Computed values

HfO2/SiO2 bilayer on (001) silicon, mean line of the regular O atoms inside the amorphous SiO2 on the channel's upper face in a stack | r2SCAN ΔSCF on HSE06 geometries (remark: one small model of the interface) | O 1s core-level binding energy referenced to the Si VBM, calibrated against one measured line: 532.28 eV
a-InGaZnO4 obtained at a quenching rate of 3 K ps⁻¹, O atom (neighbours Ga at 1.82 Å (which has 4 O), Zn at 1.98 Å (5 O), Zn at 2.03 Å (4 O), In at 2.24 Å (6 O); 2.3 Å from the defect) at an O vacancy (charge +2; the missing O was bonded to 2 Ga and 2 Zn; nearest metals Ga at 2.1 Å, Zn at 2.2 Å, Zn at 2.3 Å, Ga at 2.3 Å and In at 3.4 Å) | r2SCAN ΔSCF (remark: not checked against measurements; a learned potential made the glass; without the cell's charged background, about 0.2 eV higher per unit of positive charge) | O 1s core-level shift (CLS) from the mean O binding energy in the pristine film: 0.03 eV
the gas-phase dissociative electron attachment e⁻ + HfCl4 → HfCl3 + Cl⁻ | CCSD(T)//ωB97X-D3(BJ) (remark: not checked against measurements) | 0 K thermochemical threshold energy: 1.67 eV
the reaction Ti(NH3)Cl* → Ti(HCl)(NH2)* on N/Ti-terminated TiN(100) | RPBE//rev-vdW-DF2 (remark: this method puts whole depositions too far uphill) | ΔEr (each adsorbed species calculated separately): 1.67 eV
Cu (copper) [Fm-3m, cubic], Y substituting for Cu at an intrinsic stacking fault (ISF) on (111) | DFT (r2SCAN) | yttrium Bader net charge at the nearest site to the fault plane: 1.52 e | nearest-neighbour distance of Y at the site closest to the fault plane: 2.658 Å | Bader charge on Y in the bulk-like region far from the fault: 1.51 e | shortest bond length of Y in the bulk-like region away from the fault: 2.656 Å | relaxation volume far from the fault: 16.7 Å³
a-SiO2 with a surface OH coverage of 4.1 per nm², reaction C3H9Si* + H2O → C3H10OSi + H* at a full inhibitor layer of (dimethylamino)trimethylsilane (bound by SiMe3(NMe2) + H* → SiC3H9* + C2H7N; 2.8 per nm²), 1.45 nm² cell | HSE06-D3(BJ)//r2SCAN+rVV10 (remark: r2SCAN+rVV10 missed its lab check on layers' densities and losses; one patch of a glass that a learned potential made; the slab has a lower form) | activation energy Ea referenced to the adsorbed state: 1.77 eV | ETS relative to the separated reactants: 1.27 eV | energy of the adsorbed products relative to the separated reactants: -0.10 eV | overall reaction energy, separated reactants to separated products: 0.46 eV | energy of desorption of the volatile product: 0.55 eV
2×1-reconstructed Si(001), otherwise H-terminated, reaction PH2* + H* → PH* + H2(g) (elimination from an adsorbed fragment; the group's H leaves with the other site's H, and its P atom bonds to that site) at neighbouring atoms of two dimers in one row (Si-PH2 and Si-H), 2.36 nm² cell | HSE06-D3(BJ)//r2SCAN+rVV10 with a ωB97M-V cluster correction (remark: not checked against measurements) | E_rxn to fully separated products: 1.74 eV | reaction energy with products still adsorbed: 1.67 eV | energy required to desorb the gaseous product: 0.07 eV
ZnO (zinc monoxide), substitutional arsenic impurity at the zinc site (As_Zn), charge +3, atom: O with 1 As at 1.72 Å and 3 Zn at 2.21 to 2.24 Å, 1.7 Å from the defect | r2SCAN ΔSCF (remark: such values missed their lab check) | O 1s core-level shift relative to the perfect crystal: 3.07 eV | initial-state contribution to the O 1s core-level shift relative to the perfect crystal: 3.02 eV | screening contribution to the O 1s binding-energy shift with respect to the pristine crystal: 0.05 eV
amorphous In-Ga-Zn oxide (In:Ga:Zn = 2:1:1), O atom (bonded to 1 In, 1 Ga and 1 Zn at 1.83 to 2.07 Å), defect-free, quenched sample 6 | LAK on r2SCAN geometries (remark: such values missed their lab check; a learned potential made the glass) | ¹⁷O NMR quadrupolar coupling parameter C_Q: 3.93 MHz
amorphous In-Ga-Zn oxide (In:Ga:Zn = 5:1:6), O atom (bonded to 3 In and 1 Zn; to 2 In and 1 Zn without the defect; 2.79 Å from the defect) at interstitial H (charge -1; as a hydroxyl; nearest metals Zn at 2.1 Å, In at 2.4 Å, Zn at 2.5 Å, Zn at 2.6 Å and Zn at 2.9 Å) | DFT (r2SCAN) (remark: such values missed their lab check; a learned potential made the glass; the structure isn't a minimum in HSE06; it may ionize in a larger cell; metals trap two of the electrons, and in HSE06 such forms are almost never as stable as charge +1; includes a lasting rearrangement of the glass) | ¹⁷O NMR quadrupolar coupling parameter C_Q: -1.49 MHz | asymmetry ηQ of the quadrupole coupling tensor: 0.79
a 5-layer stack of WSe2 in AbA BcB AbA BaB CbC stacking, sites lettered from the bottom, anions in capitals | DFT (LDA) (remark: not checked against measurements; the LDA lacks long-range dispersion) | interlayer binding energy Eb per interface: 12.69 meV/Å^2
AlMe2Cl adsorbed on amorphous Si2N2O with 1.7 NH2, 3.4 OH and 3.4 NH per nm², coverage 0.85 per nm², intact | r2SCAN+rVV10 (remark: one small patch, and a learned potential made the glass; the surface is metastable, as it has a lower form) | shortest Al(adsorbate)-O(surface) bond length: 1.91 Å | minimum H-bond length, surface O-H···Cl (H···acceptor distance): 2.09 Å | largest adsorption-induced change in Al-Cl bond length: 0.096 Å | largest adsorption-induced change in Al-C bond length: 0.029 Å
layered hexagonal GaN alloyed with Sc (50% of the cation sublattice), flat layers imposed, clamped to the wurtzite phase's (0001) plane at 0% biaxial strain, one quasi-random Ga24Sc24N48 cell | r2SCAN+rVV10 | volume per cation site: 23.29 Å³ | c/a ratio: 1.389 | (σxx + σyy)/2 with z along the plane normal, tensile positive: -17.3 GPa
non-crystalline Ga2O3, Ga atom (neighbours O at 1.79, 1.84, 1.87 and 1.87 Å; nearest metal Ga at 2.75 Å; 2.57 Å from the defect) at interstitial H (charge 0; as unbonded H; nearest metals Ga at 2.6 Å, Ga at 2.9 Å, Ga at 2.9 Å, Ga at 2.9 Å and Ga at 3.0 Å) | HSE06 on r2SCAN geometries (remark: a learned potential made the glass; the structure isn't a minimum in HSE06; this form is never the stable one in HSE06) | s contribution to the local spin moment in the PAW sphere: -0.002 electrons | p-orbital spin population in the atom's PAW sphere: -0.002 electrons | on-site d spin population (PAW sphere): 0.002 electrons
HOCl oxidation of the Ge–Ge linkage of Ge(GeH3)(OH)2-GeH3 (a molecular model of germanium) in water, 3 further explicit waters, etchant at 1 mol/L, multistep oxidation | B3LYP-D4/C-PCM (remark: this method missed its lab check; B3LYP-D4 and ωB97M-V disagree, so the saddle may be misplaced; ωB97M-V's barriers for Ge and SiGe are far above those from measured etch rates) | Gibbs free energy increase at 25 °C between the two points that define the ωB97M-V barrier: 66.5 kJ mol⁻¹
C in place of N at the 180° domain wall on (21-30) in wurtzite AlN, an IDB* with a kink every 2½ cells, whose step moves those kinks, at +4% biaxial strain across the polar axis, charge -1, one defect per 83 Å² of wall | HSE06 on r2SCAN+rVV10 geometries (remark: not checked against measurements) | domain-wall motion barrier without the defect, for the same wall area: 0.654 eV